rev-vdW-DF2 predicts that the band of the Si-O stretch of OH bonded to Hf and Si (one mode per cell) at the reacting site before the step O-H* + O-Hf(OMe)3* → (O)2Hf(OMe)2* + MeOH (earlier: Hf(OMe)4 monomer binds at O-H and loses OMe as MeOH) on a-SiO₂ terminated by OH at an areal density of 4.1 nm⁻² (slab model with a cell area of 1.5 nm²) (remark: one small patch, and a learned potential made the glass) has a mean bond distance of the stretching bonds of 1.670 Å.